{"compound": "orthorhombic Ti3CoPd2Ge3", "space_group": "Amm2, No. 38", "system": "+1% equibiaxial strain in (001)", "method": "r²SCAN", "distance from titanium to the furthest atom in its first coordination sphere [Å]": 3.437, "lattice strain perpendicular to the (001) planes [%]": -0.968}
{"compound": "SrCaTi4O10", "space_group": "P1", "method": "HSE", "distance from titanium to the furthest atom in its first coordination sphere [Å]": 2.060}
{"compound": "monoclinic TiRh2Al5", "space_group": "Cm, No. 8", "system": "uniaxial strain ε = -0.8% along [001]", "method": "r²SCAN", "distance from titanium to the furthest atom in its first coordination sphere [Å]": 3.368, "average lateral strain [%]": 0.291}
{"compound": "orthorhombic Ti6NbAl5", "space_group": "Cmmm, No. 65", "system": "+0.8% equibiaxial strain in (010)", "method": "r²SCAN", "distance from titanium to the furthest atom in its first coordination sphere [Å]": 3.368, "lattice strain perpendicular to the (010) planes [%]": -0.512}
{"compound": "orthorhombic Ti5C2N3", "space_group": "Immm, No. 71", "system": "-3% equibiaxial strain in (001)", "method": "r²SCAN", "distance from titanium to the furthest atom in its first coordination sphere [Å]": 2.150, "lattice strain perpendicular to the (001) planes [%]": 1.736}
{"compound": "orthorhombic ZrTiTa2N4", "space_group": "Pmm2, No. 25", "system": "+2% equibiaxial strain in (001)", "method": "r²SCAN", "distance from titanium to the furthest atom in its first coordination sphere [Å]": 2.242, "lattice strain perpendicular to the (001) planes [%]": -1.115}
{"compound": "orthorhombic TiNb2", "space_group": "Cmcm, No. 63", "method": "r²SCAN", "distance from titanium to the furthest atom in its first coordination sphere [Å]": 3.342}
{"compound": "TiPt3Al5", "space_group": "Imm2", "system": "+1% uniaxial strain along [100]", "method": "r²SCAN", "distance from titanium to the furthest atom in its first coordination sphere [Å]": 2.573, "average lateral strain [%]": -0.323}